monoclinic NaHS (#11), at the lattice parameters of NaHSe | hybrid DFT (HSE06) (remark: without LO-TO splitting) | top zone-centre optical mode 2670 cm⁻¹
trigonal Hf2TiS3Se3 (#156) | SCAN | calculated band gap Eg 0.4 eV
alpha-CdSO4 (#31) | DFT (PBEsol) | lowest optical-branch frequency at the BZ center (negative for an imaginary mode) 62.78 cm⁻¹
LuGaSe2 (R-3m) | hybrid DFT (HSE06) | calculated band gap Eg 1.2 eV
Ti6Ga2BC (Fm-3m) | DFT (r2SCAN) | density of states N(E) averaged over approximately EF ± 0.4 eV 0.593 states/eV per atom | highest Gamma-point phonon wavenumber of the calculated cell 717.6 cm⁻¹ | E_mix (ref. Ti3GaC and Ti3GaB, both Pm-3m) -3.455 meV per atom
SrRhNi (Imma), on the lattice of CaRhNi | DFT (r2SCAN) | ρ(300 K) 17 μΩ·cm
tetragonal PbTiS3 (#99) | DFT (r2SCAN) | volume 25 A^3/atom
Pd2Cd5Au (Cmmm) | DFT (r2SCAN) | density of states N(E) averaged over approximately EF ± 0.2 eV 0.312 states/eV per atom